First-principles data

ordered Hf0.2Zr0.2Ti0.6N [R3m], neutral H interstitial defect, supercell size: 40 atoms, reference: pure elements / PET-OMat-S (machine-learned potential) / formation energy E_f: 1.6 eV
Sc4Mg5Ca [P4/mmm] / HISS / electronic density of states near the Fermi level (within about 0.4 eV): 0.685 states/eV per atom
Ti2FePtSb2 [I-42d], (110) surface, 6.4 Å film / HSE06 hybrid DFT / electron affinity (EA): 4.0 eV
SiSe2 [P21/c], W substituting for Si (site 2 of 2), 1 in 8 / DFT-LDA (remark: doubtful: it includes the strain energy of another functional's geometry) / substitutional energy: 2.5 eV
MgMn6Sn6 [P6/mmm], Si substituting for Sn (site 1 of 3), 5.56% Si / GGA-PBEsol / cell parameter a: 5.351 Å / c: 8.702 Å / ⟨d_NN⟩ (dopant site, 6-fold coordination): 2.536 Å / volumetric strain based on volume per atom: -1.458 %
Sn2SrRb2Se4(010) surface [C2/m], d_slab = 8.4 Å / rev-vdW-DF2 (remark: doubtful: it includes the strain energy of another functional's geometry) / surface formation energy: 0.4 J/m2
Cd4Al6O12S [I-43m], neutral Al vacancy, 46-atom cell, from the pure elements / r2SCAN meta-GGA / formation energy E_f: 14.0 eV
ordered Mg0.2Zn0.8O(010) surface [Immm], d_slab = 4.3 Å / r2SCAN meta-GGA / surface formation energy: 0.9 J/m2
FeIrRhPd [P4mm], neutral Ir-on-Rh antisite, 32-atom cell, from the pure elements / MACE-MPA-0 (machine-learned potential) / formation energy E_f: 0.1 eV
CaAuInGa [C2/m], (100) surface, 5.2 Å film / r2SCAN meta-GGA / E_vac − E_F: 3.2 eV
wurtz-stannite HgCu2SiS4, Mn-for-Hg substitution, on 1 of 4 sublattice sites / GGA-PBEsol / M_tot per cell: 5 μB / max. atomic spin moment m_s: 4.073 μB
SnPdZr(010) surface [Pnma], d_slab = 9.0 Å / r2SCAN meta-GGA (remark: doubtful: it includes the strain energy of another functional's geometry) / surface formation energy: 1.5 J/m2
ordered Mg0.4Zn0.6Se0.8Te0.2 [R3m] / r2SCAN meta-GGA / average electron effective mass: 0.15 m0
ordered Sc0.5In0.375Al0.125N [Pm], neutral antisite Al on the In sublattice (site 2 of 3), supercell size: 32 atoms, reference: pure elements / GGA-PBEsol / formation energy E_f: -2.3 eV
Cu2Au10Ca [P-1], neutral N interstitial defect, supercell size: 26 atoms, reference: pure elements / r2SCAN meta-GGA / formation energy E_f: 2.3 eV
La8AsSe4S3 [R-3m], Y-for-La substitution (next to 3 S and 3 Se), on 1 of 16 sublattice sites / r²SCAN+SOC / electronic density of states near the Fermi level (within about 0.4 eV): 0.493 states/eV per atom
Al2Ir3Mn(10-10) surface [P-3m1], d_slab = 14.7 Å / HSE06 hybrid DFT / calculated band-gap energy: 0.0 eV
RuV5Ge2 [P-4m2], Cu-for-Ru substitution, on 1 of 4 sublattice sites / OFR2 (remark: doubtful: it includes the strain energy of another functional's geometry) / substitutional energy: 1.9 eV
KB2SbO6 [R-3], neutral O interstitial, supercell size: 40 atoms, reference: pure elements / HSE06 hybrid DFT (remark: doubtful: it includes the strain energy of another functional's geometry) / formation energy E_f: 2.0 eV
Sr3PdP4 [Immm] / r²SCAN+SOC / electronic density of states near the Fermi level (within about 0.2 eV): 0.212 states/eV per atom
SnSi6C [Cm], (010) surface, 7.3 Å film / HSE06 hybrid DFT (remark: doubtful: it includes the strain energy of another functional's geometry) / surface formation energy: 1.1 J/m2
Al6Cu2IrRu3 [P4mm], neutral antisite Ru on the Al sublattice (site 4 of 6), periodic cell with 48 atoms / r2SCAN meta-GGA / electronic density of states near the Fermi level (within about 0.4 eV): 0.473 states/eV per atom
Y2GeSb [Cmcm], (001) surface, 6.1 Å film / DFT-LDA / E_vac − E_F: 3.7 eV
InSbTe2S [Cm] / rVV10 / heat of formation: -0.2 eV per atom